Computed values

| compound | system | method | vertical ionization potential [eV] | adiabatic ionization potential [eV] |
|---|---|---|---|---|
| gaseous B(CH2tBu)Cl2 | name: dichloro(neopentyl)borane | CCSD(T)//ωB97X-D3(BJ) | 10.85 | 9.99 |